Calculated properties

Within r²SCAN+D3(BJ), In2IBr (space group P-1) (remark: doubtful: it relaxed to a cell whose proportions differ from the given one's by over 8%) is found to have a volume per atom of 39.6 A^3/atom.
CdSbO2F (space group P21/m) (+1% biaxial strain in the (100) plane) was studied in r²SCAN+D3(BJ), where its a-axis length equals 5.188 Å, its cell parameter along the b axis equals 3.982 Å, its unit cell dimension c equals 7.489 Å, its mass per unit volume equals 6.155 g/cm³, its mean nearest-neighbour (NN) spacing equals 2.054 Å and its shortest center-to-vertex distance in the O coordination polyhedron equals 1.960 Å.
Within DFT (PBEsol), Cd$_{2}$Zn$_{5}$S$_{5}$Te$_{2}$ (space group R3m) (remark: doubtful: the gap is so narrow that the bands may be crossed or inverted) is found to have a computed VBM–CBM gap of 0.08 eV.
Within hybrid DFT (HSE06), chalcopyrite AgFeSe2 (space group I-42d) is found to have a volume per atom of 24.6 A^3/atom.
LaNbS$_{4}$ (space group I4$_{1}$/a) was studied in DFT (r2SCAN) (remark: without LO-TO splitting), where its ω$_{max}$(Γ) equals 423 1/cm.
Within MS-B86bl, TiNbGe$_{2}$Si$_{2}$ (space group C2) is found to have a ΔE$_{f}$ of -0.47 eV per atom.
Mg$_{4}$S$_{3}$O$_{5}$ (space group R3) was studied in DFT (r2SCAN), where its mean clamped-ion dielectric constant equals 4.157, its direction-averaged n(0) equals 2.039 and its birefringence (n$_{e}$ − n$_{o}$) equals 0.014.
RuAu$_{3}$ (space group Pm$\bar{3}$m) (on the lattice of RuPt3) was studied in DFT (PBEsol), where its density of states within about 0.2 eV of the Fermi energy equals 1.236 states/eV per atom, its Fermi-surface average of v$_{F}$ equals 2.728 10⁵ m/s, its intraband plasma frequency ω$_{p}$ (isotropic average) equals 4.572 eV and its direction-averaged resistivity scaling figure of merit (ρ$_{0λ}$) equals 8.806 10⁻¹⁶ Ω m².